Crystal, Space group, Case, Functional, Remark, Result
Ca₂RhPt₃, R3̄m, "[11̄00], [0001] shear strain component = +2.25%", r²SCAN, -, wavenumber of the lowest-lying optical phonon at the Brillouin zone centre (negative if imaginary) 79.20 cm^-1
ordered AlP₀.₈Sb₀.₂, I4̄, -, HISS, -, mean atomic volume 22 Å3/atom
CdTiSeO6, P312, -, PBEsol, without LO-TO splitting, highest optical phonon frequency at Γ 681 cm^-1
ordered In₀.₅Ga₀.₅N, I4̄2d, -0.5% biaxial strain parallel to (001), PBEsol on HSE06 bands + spin-orbit coupling, -, "isotropic average of the electron mobility at T = 300 K 2131 cm2/V·s; directionally averaged electron mobility in the plane of the applied strain at T = 300 K 2183 cm2/V·s; μ_e,⊥(300 K) along the strain-plane normal 2028 cm2/V·s; hole mobility at 300 K averaged over x, y and z 62.27 cm2/V·s; average hole drift mobility in the plane of strain at 300 K 61.16 cm2/V·s; 300 K hole mobility in the direction normal to the strained plane 64.49 cm2/V·s"
Pd₇Zn, Fm3̄m, in the Au₇Zn lattice, r²SCAN, -, computed bandgap 0.0 eV
CsAgCdO₂, C2/m, -, r²SCAN, doubtful, hole effective mass m_h* harmonically averaged over directions 1.556 m_0
SbInS₃, P2₁/m, -, HSE03, -, computed bandgap 1.2 eV
ThSi2-type yttrium disilicide, -, +3% uniaxial strain parallel to [100], PBEsol, -, "D(E) averaged from about 0.2 eV below to about 0.2 eV above E_F 0.413 states/eV per atom; energy difference ΔE with respect to the unstrained lattice 2.780 meV/atom; σ (uniaxial, tension positive) 1.867 GPa"
ordered In₀.₅Ga₀.₅Te₀.₂₅Se₀.₅S₀.₂₅, Cm, -, r2SCAN+D3(BJ), -, mass per unit volume 5.118 g cm⁻³; nearest-neighbor distance averaged over all atoms 2.492 Å; a-axis length 16.93 Å; b 3.916 Å; cell parameter along the c axis 6.794 Å; lattice angle β of the conventional cell 98.39 °
RhAg4, I4/m, -1.2% uniaxial strain along [001], HSE06, without LO-TO splitting, highest optical phonon frequency at Γ 167 cm^-1
Zr₂Zn₂Sn, Cmmm, -, LDA, doubtful: it includes the strain energy of another functional's geometry, ΔE_f -0.4 eV/atom
TaRhPtPd, I4̄m2, -, r²SCAN, -, resistivity ρ at 300 K 15 micro-ohm cm